First-principles data

Q: What does PBE+U give for tetragonal SrCaTi2O6 (No. 99) (remark: doubtful)?
A: The cell volume per atom is 12.2 Å^3/atom.

Q: What does MACE-MPA-0 (machine-learned potential) give for B20 RhSi (No. 198) (remark: without LO-TO splitting)?
A: The highest-frequency Γ mode without LO–TO splitting is 328 cm⁻¹.

Task: estimate the DFT-PBEsol result for tetragonal SrSnZr2O6 (No. 123).
Answer: calculated density 5.723 g/cm3, average nearest-neighbor distance 2.231 Å, lattice constant a 4.127 Å, c 8.260 Å and average Sr-site bond length (12 nearest neighbors) 2.896 Å

Task: estimate the DFT-PBEsol result for trigonal Ge2Ga2Te5 (No. 164) (remark: doubtful).
Answer: density of states N(E) averaged over approximately EF ± 0.2 eV 0.356 states/eV per atom